Calculated properties

TiV$_6$Mo$_5$ (space group Cmmm) by r²SCAN -> Ti 3d electron count per atom (filled states) 2.9, band center ε_3d − E$_F$ of occupied Ti states -1.45 eV, V 3d electron count per atom (filled states) 3.9, band center ε_3d − E$_F$ of occupied V states -1.54 eV, Mo 4d electron count per atom (filled states) 5.4, band center ε_4d − E$_F$ of occupied Mo states -2.11 eV
TiFe$_4$Al (space group F$\bar{4}$3m) by r²SCAN -> principal EFG component V$_{zz}$ at the Ti site 0.00 ×10²¹ V/m², principal EFG component V$_{zz}$ at the Fe site -7.80 ×10²¹ V/m², EFG asymmetry parameter η at the Fe site 0.00, principal EFG component V$_{zz}$ at the Al site 0.00 ×10²¹ V/m²
pyrochlore-type indium pyrosilicate by r²SCAN -> m$_e$* 0.31 m_e
Hf$_6$N (space group P$\bar{3}$1c) by r²SCAN -> principal EFG component V$_{zz}$ at the Hf site -21.5 ×10²¹ V/m², EFG asymmetry parameter η at the Hf site 0.30, magnitude of C$_Q$(Hf) 1748 MHz, highest nuclear quadrupole resonance frequency of hafnium 371 MHz, principal EFG component V$_{zz}$ at the N site -0.24 ×10²¹ V/m², EFG asymmetry parameter η at the N site 0.00
Hf$_2$NbPd (space group P4/mmm) by r²SCAN -> reflectance at 450 nm 51 %, reflectance at 550 nm 62 %, reflectance at 633 nm 61 %, reflectance at 650 nm 61 %
CaBi$_2$PdO$_6$ (space group R3) by r²SCAN -> d$_{NN}$(Pd–O) 1.97 Å, d$_{NN}$(Ca–O) 2.22 Å, d$_{NN}$(Bi–O) 2.32 Å
K2TiTeS2 (space group Cmcm) by r2SCAN+rVV10 -> m$_e$* 0.93 m_e
ZnMnF5 (space group P21/c) by HSE06 -> computed bandgap energy 3.9 eV
Sn$_3$Bi$_4$ (space group P$\bar{4}$3m) by HSE06 -> computed bandgap energy 0.3 eV
Na$_3$Tl(NO$_3$)$_4$ (space group R32) by r²SCAN -> electron effective mass for density of states calculations 11 m_e, effective conduction band density of states (300 K) 8.9e+20 per cm³, energy difference between the first and second conduction bands 0.00 eV, effective mass of holes 15 m_e, density-of-states mass m$_d$* for holes 12 m_e, N$_V$ (300 K) 1e+21 per cm³
BiCuO(AsO$_4$) (space group P$\bar{1}$) by r²SCAN -> energy above hull (E$_{hull}$) 35 meV/atom, cohesive energy 4.14 eV per atom, crystallographic density D$_x$ 6.45 g/cm³, ΔH$_f$ (incl. SOC) -1.173 eV per atom
ZrNiAl2 (space group Pnma) by r²SCAN -> magnitude of C$_Q$(Ni) 17.5 MHz, highest nuclear quadrupole resonance frequency of nickel 8.80 MHz, principal EFG component V$_{zz}$ at the Al site 1.44 ×10²¹ V/m², EFG asymmetry parameter η at the Al site 0.47, magnitude of C$_Q$(Al) 5.12 MHz, highest nuclear quadrupole resonance frequency of aluminum 1.48 MHz